Within Boltzmann equation in r2SCAN+U, tetragonal CoCs₃Br₅ (I4/mcm) is found to have an average phonon linewidth-to-frequency ratio at room temperature from the Boltzmann transport equation with r2SCAN+U of 12.94 %.
Within Boltzmann equation in r2SCAN+U, maricite-type VMnAgO₄ is found to have an average phonon linewidth-to-frequency ratio at room temperature from the Boltzmann transport equation with r2SCAN+U of 12.77 %.
rhombohedral CrLi₄Cl₆F (R3) (temperature: 300) was studied in Boltzmann equation in r2SCAN+U, where its average phonon linewidth-to-frequency ratio at room temperature from the Boltzmann transport equation with r2SCAN+U equals 11.69 %.
cubic Mn₄Cu₃SrO₁₂ (Im3̄) was studied in Boltzmann equation in r2SCAN+U+rVV10, where its average phonon linewidth-to-frequency ratio at room temperature from the Boltzmann transport equation with r2SCAN+U equals 0.80 %.
monoclinic Mn₃Li₄O₈ (C2/m) (temperature: 300) was studied in Boltzmann equation in r2SCAN+U, where its average phonon linewidth-to-frequency ratio at room temperature from the Boltzmann transport equation with r2SCAN+U equals 3.68 % and its relative contribution of phonon coherences to the lattice thermal conductivity at room temperature (BTE, r2SCAN+U) equals 11.68 %.
orthorhombic VMnCuO₄ (Cmcm) was studied in Boltzmann equation in r2SCAN+U, where its average phonon linewidth-to-frequency ratio at room temperature from the Boltzmann transport equation with r2SCAN+U equals 14.6 %.
monoclinic Ti₂CuO₅ (C2/c) (temperature: 300, grain: 1) was studied in Boltzmann equation in r2SCAN+U, where its average phonon linewidth-to-frequency ratio at room temperature from the Boltzmann transport equation with r2SCAN+U equals 2.97 % and its relative contribution of phonon coherences to the lattice thermal conductivity at room temperature (BTE, r2SCAN+U) equals 15.28 %.
triclinic CuGd₃O₆ (P1̄) (temperature: 300, grain: 20) was studied in Boltzmann equation in r2SCAN+U, where its average phonon linewidth-to-frequency ratio at room temperature from the Boltzmann transport equation with r2SCAN+U equals 2.64 % and its relative contribution of phonon coherences to the lattice thermal conductivity at room temperature (BTE, r2SCAN+U) equals 12.67 %.
Within Boltzmann equation in r2SCAN+U, triclinic VCuO₃ (P1̄) (temperature: 300) is found to have an average phonon linewidth-to-frequency ratio at room temperature from the Boltzmann transport equation with r2SCAN+U of 8.83 %.
Within Boltzmann equation in r2SCAN+U, tetragonal FeMg₃₀CaO₃₂ (P4/mmm) is found to have an average phonon linewidth-to-frequency ratio at room temperature from the Boltzmann transport equation with r2SCAN+U of 0.89 %.
Within Boltzmann equation in r2SCAN+U, tetragonal TiNiTeO₆ (P4₂nm) (temperature: 300) is found to have an average phonon linewidth-to-frequency ratio at room temperature from the Boltzmann transport equation with r2SCAN+U of 1.23 % and a relative contribution of phonon coherences to the lattice thermal conductivity at room temperature (BTE, r2SCAN+U) of 2.47 %.
tetragonal WFe₂O₆ (P4₂/mnm) (temperature: 300) was studied in Boltzmann equation in r2SCAN+U, where its average phonon linewidth-to-frequency ratio at room temperature from the Boltzmann transport equation with r2SCAN+U equals 3.43 % and its relative contribution of phonon coherences to the lattice thermal conductivity at room temperature (BTE, r2SCAN+U) equals 8.83 %.